Computed values

We ran DFT (r2SCAN) on arsenic replacing oxygen (As_O) (site 1 of 4) in MgNiP2O7 (C2) (1/21 substitution) and found that its unit-cell parameter a is 6.782 Å, its b-axis length is 8.247 Å, its unit cell dimension c is 4.600 Å, its average nearest-neighbor distance at the 2-coordinate dopant site is 2.207 Å and its per-atom volume change ΔV/V0 is 6.399 %.

We ran PET-OMat-S (machine-learned potential) on neutral selenium on the sulfur site (Se_S) (next to 2 Hf and 1 Ti) in a sheet of Hf2TiS4Se2 (27-atom cell, μi = μi(pure element)) and found that its ΔEf is 0.4 eV.